Calculated properties

crystal	space group	case	method	result
2H-CuAlO2	P63/mmc	+1.6% uniaxial strain along [11-20]	mTASK	calculated band gap 2.66 eV
Ni₄ReY	F-43m, no. 216	-	hybrid DFT (HSE06)	density of states within about 0.2 eV of the Fermi level 0.519 states/eV per atom; spin polarisation near the Fermi level -56.36 %; largest spin moment on one atom 2.294 μB